DFT results

Calculations on ErZrCo2 (space group Fm-3m) (-3% biaxial strain in the (110) plane) with HISS yield a DOS within ~0.2 eV of E_F of 0.330 states/eV per atom, a spin polarisation of the electronic states near the Fermi level of 40.55 % and a maximum site-projected spin moment of 2.750 Bohr magnetons.
With r2SCAN meta-GGA, we obtain for Pb2SeS3 (space group #26) an energy relative to the ordered Fmm2 structure of -1.999 meV atom⁻¹.